{"compound": "germanium (100) surface, 2×1 dimer reconstruction, with one hydrogen atom on each dimer atom", "system": "reaction Ge-H* + Ru(EtCp)2 → Ge-Ru(EtCp)* + EtCpH (Ru(EtCp)2 = bis(ethylcyclopentadienyl)ruthenium), surface cell area 1.28 nm²", "method": "optB88-vdW//r2SCAN+rVV10", "remark": "not checked against measurements", "energy of the adsorbed products relative to the separated reactants [eV]": 0.32, "overall reaction energy, separated reactants to separated products [eV]": 1.55, "energy of desorption of the volatile product [eV]": 1.23}
{"compound": "F-covered TiN(111) with all sites of the next N plane occupied by F", "system": "tetrakis(ethylmethylamido)hafnium adsorbed, surface cell area 0.93 nm²", "method": "rev-vdW-DF2//r2SCAN+rVV10", "remark": "not checked against measurements; crowded by its periodic images", "E_ads of the molecule (negative = bound) [eV]": -0.83}
{"compound": "bare W(110)", "system": "reaction AlMe3 → C3H8Al* + H* (by C-H scission; AlMe3 = trimethylaluminium) at a full inhibitor layer of butanethiol (bound by BuSH → C4H9S* + ½ H2; 6.1 per nm²), 1.48 nm² cell", "method": "r2SCAN+rVV10", "remark": "the inhibitors move aside, over an unknown barrier", "d(C–H) of the reacting pair at the TS [Å]": 1.46, "d(H–W) of the reacting pair at the TS [Å]": 1.83, "d(C–W) of the reacting pair at the TS [Å]": 2.37}
{"compound": "amorphous SiO2 with 4.1 OH per nm²", "system": "reaction O-[C4H12NSi]* + Mo(NMe2)4 → O-Mo(NMe2)3* + [C4H12NSi]NMe2 (Mo(NMe2)4 = tetrakis(dimethylamido)molybdenum) at a full inhibitor layer of bis(dimethylamino)dimethylsilane (bound by SiMe2(NMe2)2 + H* → SiC4H12N* + C2H7N; 2.1 per nm²), 1.45 nm² cell", "method": "rev-vdW-DF2//r2SCAN+rVV10", "remark": "not checked against measurements; its electronic state is in doubt; one patch of a glass that a learned potential made; the slab has a lower form", "energy of the adsorbed products relative to the separated reactants [eV]": 1.24}
{"compound": "clean Mo(110)", "system": "reaction MoF6 → MoF4* + F* + F* at a full inhibitor layer of acetic acid (bound by AcOH → C2H3O* + O* + ½ H2; 3.9 per nm²), less one molecule per cell,, surface cell area 1.54 nm²", "method": "r2SCAN+rVV10", "remark": "not checked against measurements; from a constrained structure, not a true saddle; other bonds change too", "transition-state energy relative to the separated reactants [eV]": -2.57}
{"compound": "OH-terminated amorphous HfO2 (6.7 OH nm⁻²)", "system": "reaction O-[C3H9Si]* + ZnEt2 → O-ZnEt* + [C3H9Si]Et (ZnEt2 = diethylzinc) at a full inhibitor layer of (dimethylamino)trimethylsilane (bound by SiMe3(NMe2) + H* → SiC3H9* + C2H7N; 2.5 per nm²), less one molecule per cell,, surface cell area 1.19 nm², p = 10 Pa", "method": "transition-state theory on optB88-vdW//r2SCAN+rVV10", "remark": "not checked against measurements; one patch of a glass that a learned potential made; with estimated vibrations", "log10 of the first-order rate constant for reaction of the adsorbed species, in s⁻¹, at 250 °C": -8.4}
{"compound": "clean Cu(111)", "system": "reaction [C4H3S]* + Ru(tmm)(CO)3 → [C4H3S]Ru(tmm)(CO)2* + CO (Ru(tmm)(CO)3 = tricarbonyl(trimethylenemethane)ruthenium) at a full inhibitor layer of thiophene (bound by thiophene → C4H3S* + ½ H2; 4.7 per nm²), less one molecule per cell,, surface cell area 1.48 nm², p = 10 Pa", "method": "transition-state theory on optB88-vdW//r2SCAN+rVV10", "remark": "not checked against measurements; the separated products may be too high; with estimated vibrations", "Arrhenius activation energy for desorption of the gaseous product at 250 °C [eV]": 0.45, "log10(k_des/s⁻¹) of the gaseous product at 250 °C": 10.2}
{"compound": "AlN(0001), with NH2 on three in four of the top Al atoms and NH3 on the rest, carrying the product of Ru(chd)(CO)3 → Ru(chd)(CO)2* + CO", "system": "reaction Ru(chd)(CO)2* + H2 → Ru(chd)(CO)2(H2) (which leaves the surface), surface cell area 1.00 nm²", "method": "optB88-vdW//r2SCAN+rVV10", "remark": "not checked against measurements; the polar slab has an unscreened field; the surface rearranged as it relaxed", "overall reaction energy, separated reactants to separated products [eV]": -0.25}
{"compound": "Ru(0001)-(2×2)-O (0.25 ML, hcp sites)", "system": "reaction Ru(tmm)(CO)3 → C7H5O3Ru* + H* (by C-H scission, on the surface's metal atoms; Ru(tmm)(CO)3 = tricarbonyl(trimethylenemethane)ruthenium) at a full inhibitor layer of aniline (bound by aniline → C6H6N* + ½ H2; 4.0 per nm²), surface cell area 1.76 nm²", "method": "r2SCAN+rVV10", "remark": "an unconfirmed saddle; includes a rearrangement of the surface; the inhibitors move aside, over an unknown barrier", "d(C–H) of the reacting pair at the TS [Å]": 1.72, "d(H–Ru) of the reacting pair at the TS [Å]": 1.67, "d(C–Ru) of the reacting pair at the TS [Å]": 2.12}
{"compound": "amorphous MoO3 with 4.1 OH per nm² (a model of molybdenum's native oxide)", "system": "reaction O-[C3H9Si]* + MoCl5 → O-MoCl4* + [C3H9Si]Cl at a full inhibitor layer of (dimethylamino)trimethylsilane (bound by SiMe3(NMe2) + H* → SiC3H9* + C2H7N; 2.7 per nm²), less one molecule per cell,, 1.46 nm² cell, gas at 10 Pa", "method": "transition-state theory on optB88-vdW//r2SCAN+rVV10", "remark": "not checked against measurements; may be too low, as electrons probably enter the slab's coarsely sampled conduction band; one patch of a glass that a learned potential made; with estimated vibrations", "log10 of the first-order rate constant for reaction of the adsorbed species, in s⁻¹, at 400 °C": -9.0}
{"compound": "disordered RuO2/Ru(0001) with 3.8 OH nm⁻², a stand-in for ruthenium's native oxide", "system": "tricarbonyl(trimethylenemethane)ruthenium adsorbed on a full inhibitor layer of butylphosphonic acid (bound by BuPO3H2 + OH* → PC4H10O3* + H2O; 3.8 per nm²), surface cell area 1.57 nm², p = 10 Pa", "method": "transition-state theory on rev-vdW-DF2//r2SCAN+rVV10", "remark": "not checked against measurements; its electronic state is in doubt; one patch of a glass that a learned potential made; with estimated vibrations", "log10 of the equilibrium fractional coverage by the intact molecule at 250 °C, ignoring reactions": -8.9}
{"compound": "amorphous Al2O3 with 7.2 OH per nm² after the reaction O-H* + Ru(C6H6)(chd) → O-Ru(C6H6)(chd·H)*", "system": "H2 adsorbed, surface cell area 1.11 nm², p = 10 Pa", "method": "transition-state theory on HSE06-D3(BJ)//r2SCAN+rVV10", "remark": "not checked against measurements; one patch of a glass that a learned potential made; the slab has a lower form", "log10 of the equilibrium fractional coverage by the intact molecule at 250 °C, ignoring reactions": -7.4}
{"compound": "hydroxylated monoclinic ZrO2(-111), with 4.5 bridging OH per nm², carrying the product of Ru(acac)2(CO)2 → Ru(acac)(CO)2* + acac*", "system": "H2 adsorbed, 1.33 nm² cell", "method": "rev-vdW-DF2//r2SCAN+rVV10", "remark": "not checked against measurements; the precursor's own reaction is doubtful", "E_ads of the molecule (negative = bound) [eV]": -0.09}
{"compound": "clean Ir(111)", "system": "reaction Ru(tmm)(CO)3 → C7H5O3Ru* + H* (by C-H scission; Ru(tmm)(CO)3 = tricarbonyl(trimethylenemethane)ruthenium) at a full inhibitor layer of (dimethylamino)trimethylsilane (bound by SiMe3(NMe2) → SiC5H14N* + ½ H2; 1.9 per nm²), less one molecule per cell,, surface cell area 1.59 nm²", "method": "r2SCAN+rVV10", "remark": "not checked against measurements; other bonds change too", "transition-state energy relative to the separated reactants [eV]": -3.84, "inhibitor-induced shift in transition-state energy (inhibited minus uninhibited surface, each at its best site) [eV]": -0.86, "energy of the adsorbed products relative to the separated reactants [eV]": -4.26}
{"compound": "Si0.5Ge0.5(100)-(2×1) slab with one Cl adsorbed on each atom of the surface dimers", "system": "reaction Cl* + Si3H8 → SiH3* + SiH2(SiH3)Cl, surface cell area 1.22 nm²", "method": "r2SCAN+rVV10", "remark": "one random arrangement of the alloy", "interatomic distance across the newly formed Si–Ge bond in the relaxed product [Å]": 2.39}
{"compound": "clean Ta(110)", "system": "HfCl4 adsorbed on a full inhibitor layer of aniline (bound by aniline → C6H6N* + ½ H2; 2.4 per nm²), surface cell area 1.23 nm²", "method": "r2SCAN+rVV10", "remark": "not checked against measurements", "E_ads of the molecule (negative = bound) [eV]": -1.00}
{"compound": "bare cubic TaN(100), distorted", "system": "reaction [C2H3O2]* + HfCl4 → Cl* + [C2H3O2]HfCl3* at a full inhibitor layer of acetic acid (bound by AcOH → C2H3O2* + ½ H2; 5.2 per nm²), 1.54 nm² cell", "method": "optB88-vdW//r2SCAN+rVV10", "remark": "not checked against measurements; its electronic state is in doubt; the ideal slab's distortion is peculiar to this cell", "activation energy from the adsorbed state [eV]": 0.86}
{"compound": "amorphous Ta2O5 with 4.7 OH·nm⁻² following the surface reaction O-H* + Ru(cymene)(chd) → O-Ru(cymene)(chd·H)*", "system": "reaction Ru(cymene)(chd·H)* + H2 → RuH(cymene)* + chd·H2, surface cell area 1.27 nm², p = 10 Pa", "method": "transition-state theory on ωB97M-V//r2SCAN+rVV10", "remark": "not checked against measurements; a higher saddle may lie on the way; a lower path may exist; one patch of a glass that a learned potential made; other bonds change too; the saddle may be that of another motion; the slab has a lower form", "log10(net TOF / s⁻¹) at 150 °C, without competing reactions": -7.7, "log10(net TOF / s⁻¹) at 250 °C, without competing reactions": -5.6, "log10(net TOF / s⁻¹) at 350 °C, without competing reactions": -4.1, "log10(net TOF / s⁻¹) at 450 °C, without competing reactions": -3.1}
{"compound": "Co(0001) precovered with one monolayer of H in threefold fcc hollows", "system": "MoCl5 adsorbed, surface cell area 0.84 nm², p = 10 Pa", "method": "transition-state theory on optB88-vdW//r2SCAN+rVV10", "remark": "not checked against measurements; a structure isn't fully relaxed; another reaction may be faster; the adsorbed molecule has a nearly broken bond", "log10 of the equilibrium fractional coverage by the intact molecule at 250 °C, ignoring reactions": -9.4}
{"compound": "amorphous Si3N4 with 4.3 NH2 and 4.3 NH per nm², carrying the product of N-H* + Ru(cymene)(chd) → N-Ru(cymene)(chd·H)*", "system": "reaction Ru(cymene)(chd·H)* + H2 → RuH(cymene)(chd·H)* + H* (with that H on an atom that held the fragment), surface cell area 1.16 nm²", "method": "r2SCAN+rVV10", "remark": "its edge-sharing tetrahedra may be unusually reactive; one patch of a glass that a learned potential made; the reference surface relaxed to a lower form; the slab has a lower form; the surface rearranged as it relaxed", "interatomic distance across the newly formed H–N bond in the relaxed product [Å]": 1.03, "interatomic distance across the newly formed Ru–H bond in the relaxed product [Å]": 1.65}
{"compound": "amorphous WO3 with 4.1 OH per nm² (a model of tungsten's native oxide), carrying the product of O-H* + Mo(MeCp)(CO)2(NO) → O-Mo(CO)2(NO)* + MeCpH", "system": "reaction Mo(CO)2(NO)* + H2 → Mo(CO)(NO)(H2)* + CO, 1.46 nm² cell", "method": "optB88-vdW//r2SCAN+rVV10", "remark": "not checked against measurements; one patch of a glass that a learned potential made; the precursor's own reaction is doubtful", "energy of the adsorbed products relative to the separated reactants [eV]": 1.08, "overall reaction energy, separated reactants to separated products [eV]": 1.30, "energy of desorption of the volatile product [eV]": 0.22}
{"compound": "bare C54-TiSi2(001) substrate against an amorphous SiO2 substrate with 4.1 × 10¹⁴ OH/cm²", "system": "initial uptake of (1-ethyl-1,4-cyclohexadiene)(ethylbenzene)ruthenium with no inhibitor, precursor gas at 10 Pa", "method": "transition-state theory on optB88-vdW//r2SCAN+rVV10 (no better than guessing on published processes)", "remark": "r2SCAN+rVV10 missed its lab check on sticking probabilities; first steps on ideal surfaces, not a film's selectivity; one patch of a glass that a learned potential made; the reference surface relaxed to a lower form; the slab has a lower form; this approach missed its lab check on selectivity; uptake on SiO2 is rough; uptake on TiSi2(001) may be too high", "log10 of the uptake rate ratio, TiSi2(001) versus SiO2, 150 °C": 0.9}
{"compound": "hydroxylated (0001) surface of wurtzite ZnO with 5.6 bridging OH groups per nm²", "system": "reaction SiMe3(NMe2) → SiMe3* + NMe2* (SiMe3(NMe2) = (dimethylamino)trimethylsilane), surface cell area 1.08 nm², p = 10 Pa", "method": "transition-state theory on HSE06-D3(BJ)//r2SCAN+rVV10", "remark": "r2SCAN+rVV10 missed its lab check on sticking probabilities; a lower path may exist; an unconfirmed saddle; includes a rearrangement of the surface; the polar slab has an unscreened field; the saddle may be that of another motion; with estimated vibrations", "kB T² d ln k/dT for the reaction from the adsorbed state at 250 °C [eV]": 0.60, "log10 of the first-order rate constant for reaction of the adsorbed species, in s⁻¹, at 250 °C": 5.9, "log10(r_fwd / s⁻¹) per site at 250 °C, reverse reaction neglected": -0.9}
{"compound": "(NH2 + H)/Si(100)-(2×1) (1 NH2 and 1 H per dimer, all NH2 on the same side of the row)", "system": "reaction Ru(tmm)(CO)3 → Ru(tmm)(CO)2* + CO (Ru(tmm)(CO)3 = tricarbonyl(trimethylenemethane)ruthenium), surface cell area 1.18 nm², p = 10 Pa", "method": "transition-state theory on ωB97M-V//r2SCAN+rVV10", "remark": "not checked against measurements", "Arrhenius activation energy for desorption of the gaseous product at 250 °C [eV]": 0.11, "log10(k_des/s⁻¹) of the gaseous product at 250 °C": 12.8}